DFT-HSE06 run on alpha-quartz SiO2 [P3221], Al on Si's site next to C on Si's site, charge +1, spin 1, about C1 symmetry, nucleus: O with 1 Si at 1.60 Å and 1 Al at 1.68 Å, 5.17 Å from the atom with the most spin finished: net p spin on the atom (in its PAW sphere) = 0.071 electrons
DFT-HSE06 run on rutile GeO2 [P42/mnm], vacancy of Ge, charge 0, spin 1, about Cs symmetry, nucleus: O with 3 Ge at 1.83 to 1.90 Å, 4.49 Å from the atom with the most spin, mean of 2 alike (remark: a lower, rearranged state exists; the state is in doubt; the ground state is unsure) finished: net p spin on the atom (in its PAW sphere) = 0.006 electrons
DFT-HSE06 run on beta-Si3N4 [No. 176], silicon self-interstitial, charge -1, spin 1/2, about Cs symmetry, nucleus: N with 3 Si at 1.73 to 1.75 Å, 2.96 Å from the atom with the most spin, mean of 2 alike finished: net p spin on the atom (in its PAW sphere) = 0.012 electrons
DFT-HSE06 run on ZnO, interstitial nitrogen atom, charge +2, spin 1/2, about Cs symmetry, nucleus: O with 1 N at 1.36 Å and 1 Zn at 2.04 Å, 1.36 Å from the atom with the most spin (remark: this charge is never the stable one) finished: net p spin on the atom (in its PAW sphere) = 0.099 electrons
DFT-HSE06 run on β-Ga2O3 [No. 12], phosphorus-on-oxygen substitution, charge +2, spin 1/2, on the O site with 3 Ga at a mean 1.91 Å, about C1 symmetry, nucleus: O with 4 Ga at 1.89 to 2.14 Å, 3.03 Å from the atom with the most spin (remark: this charge is never the stable one) finished: net p spin on the atom (in its PAW sphere) = 0.032 electrons
DFT-HSE06 run on baddeleyite-type HfO2, copper-on-hafnium substitution, charge 0, spin 1/2, about C1 symmetry, nucleus: O with 2 Hf at 2.06 to 2.09 Å and 1 O at 2.35 Å, with the most spin (remark: a lower, rearranged state exists) finished: net p spin on the atom (in its PAW sphere) = 0.633 electrons
DFT-HSE06 run on diamond cubic Si [Fd-3m], Zn on Si's site next to interstitial O, charge -1, spin 1/2, about Cs symmetry, nucleus: O with 2 Si at 1.63 Å, part of the defect, 1.63 Å from the atom with the most spin finished: net p spin on the atom (in its PAW sphere) = 0.030 electrons
DFT-HSE06 run on sapphire (Al2O3), defect pair of an aluminum vacancy and a carbon-on-aluminum substitution, charge 0, spin 1, about C1 symmetry, nucleus: O with 3 Al at 1.87 to 1.99 Å, with the most spin (remark: the ground state is unsure) finished: net p spin on the atom (in its PAW sphere) = 0.644 electrons